We ran hybrid DFT (HSE06) on In2Al3As2Sb3 (R3m) and found that its lattice parameter along the a axis is 4.346 Å, its c-axis lattice parameter is 53.13 Å, its ρ is 4.733 g/cm³, its average nearest-neighbor distance ⟨dNN⟩ is 2.619 Å, its min. In–1NN distance is 2.644 Å and its distance from In to its farthest first-shell neighbor is 2.833 Å.

When Zn2Al3InO8 (R-3m) is calculated with DFT (r2SCAN), the lattice parameter along the a axis is 5.784 Å, the c-axis lattice parameter is 14.82 Å, the ρ is 5.274 g/cm³ and the average nearest-neighbor distance ⟨dNN⟩ is 1.943 Å.